When CuPt-ordered Ga0.5Al0.5As is calculated with DFT-r2SCAN, the C11 is 144 GPa, the C12 is 43.9 GPa, the C13 is 34.6 GPa, the C33 is 153 GPa, the C44 is 40.8 GPa and the C14 is -12.6 GPa.
When Co3O2F4 in P-1 is calculated with r2SCAN+U, the C44 is 52.6 GPa, the C55 is 70.5 GPa, the C66 is 90.2 GPa, the C14 is 11.1 GPa, the C15 is -11.8 GPa and the C16 is -7.8 GPa.
When YbNiCu4 in F-43m is calculated with DFT-r2SCAN, the C11 is 172 GPa, the C12 is 95.1 GPa and the C44 is 46.4 GPa.
We ran DFT-r2SCAN on La5Ni2As in I4/mcm and found that its C11 is 62.0 GPa, its C12 is 54.7 GPa, its C13 is 38.9 GPa, its C33 is 69.6 GPa, its C44 is 11.2 GPa and its C66 is 16.5 GPa.
When ordered Ba0.875Sr0.125 in Fm-3m is calculated with DFT-r2SCAN, the C11 is 9.9 GPa, the C12 is 7.7 GPa and the C44 is 8.5 GPa.
When V3P2 in P4/m is calculated with DFT-r2SCAN, the C11 is 320 GPa, the C12 is 86.5 GPa, the C13 is 86.7 GPa, the C33 is 269 GPa, the C44 is 122 GPa and the C66 is 120 GPa.
We ran DFT-r2SCAN on SrSi (strontium monosilicide) in Pnma and found that its C44 is 35.4 GPa, its C55 is 32.2 GPa and its C66 is 44.7 GPa.
When C18H13Br in P-1 is calculated with r2SCAN+rVV10, the C45 is 1.7 GPa, the C46 is -0.6 GPa and the C56 is 1.4 GPa.
When TaZnAl in Amm2 is calculated with DFT-r2SCAN, the C11 is 296 GPa, the C12 is 94.6 GPa, the C13 is 97.9 GPa, the C22 is 332 GPa, the C23 is 79.4 GPa and the C33 is 344 GPa.
We ran r2SCAN+U on Mn2Si2O7 in Cmcm and found that its C44 is 71.1 GPa, its C55 is 20.1 GPa and its C66 is 13.2 GPa.
When Cu2ScO4 in I41/a is calculated with DFT-r2SCAN, the C11 is 298 GPa, the C12 is 122 GPa, the C13 is 120 GPa, the C33 is 371 GPa, the C44 is 70.1 GPa and the C66 is 62.5 GPa.
When Pd3Au8 in C2/m is calculated with DFT-r2SCAN, the C11 is 216 GPa, the C12 is 145 GPa, the C13 is 132 GPa, the C22 is 192 GPa, the C23 is 149 GPa and the C33 is 207 GPa.
When LaPdSb in P63/mmc is calculated with r2SCAN+rVV10, the C11 is 163 GPa, the C12 is 101 GPa, the C13 is 51.5 GPa, the C33 is 106 GPa and the C44 is 37.4 GPa.
When LuMo6S8 in R-3 is calculated with DFT-r2SCAN, the C15 is 6.8 GPa.
When LiMnO(AsO4) in P-1 is calculated with r2SCAN+U, the C44 is 89.0 GPa, the C55 is 80.5 GPa, the C66 is 51.1 GPa, the C14 is 11.5 GPa, the C15 is 20.3 GPa and the C16 is -29.6 GPa.
When Pd6CuAu in P4/mmm is calculated with DFT-r2SCAN, the C11 is 210 GPa, the C12 is 160 GPa, the C13 is 157 GPa, the C33 is 210 GPa, the C44 is 73.8 GPa and the C66 is 79.7 GPa.
We ran r2SCAN+rVV10 on WSeS (tungsten sulfoselenide) in P-3m1 and found that its C11 is 229 GPa, its C12 is 49.7 GPa, its C13 is 10.6 GPa, its C33 is 49.3 GPa, its C44 is 15.8 GPa and its C14 is 0.1 GPa.
When La3Zn2Al in P4/mmm is calculated with DFT-r2SCAN, the C11 is 68.0 GPa, the C12 is 36.0 GPa, the C13 is 39.5 GPa, the C33 is 68.4 GPa, the C44 is 35.6 GPa and the C66 is 39.9 GPa.
When Zr2MnFe3 in P63/mmc is calculated with DFT-r2SCAN, the C11 is 256 GPa, the C12 is 86.4 GPa, the C13 is 60.6 GPa, the C33 is 231 GPa and the C44 is 67.2 GPa.
When Y2AgZn7 in P-4m2 is calculated with DFT-r2SCAN, the C11 is 102 GPa, the C12 is 75.6 GPa, the C13 is 74.1 GPa, the C33 is 118 GPa, the C44 is 40.8 GPa and the C66 is 39.1 GPa.
We ran DFT-r2SCAN on Ho3NSe3 in C2/c and found that its C11 is 145 GPa, its C12 is 47.2 GPa, its C13 is 30.1 GPa, its C22 is 112 GPa, its C23 is 32.7 GPa and its C33 is 149 GPa.
When LaFeN3 in P-1 is calculated with DFT-r2SCAN, the C45 is 5.8 GPa, the C46 is 0.3 GPa and the C56 is 2.6 GPa.
We ran DFT-r2SCAN on Sr2NiAs2 in C2/m and found that its C46 is -0.2 GPa.
We ran DFT-r2SCAN on MgCuIn2 in Cmcm and found that its C44 is 32.3 GPa, its C55 is 45.0 GPa and its C66 is 14.1 GPa.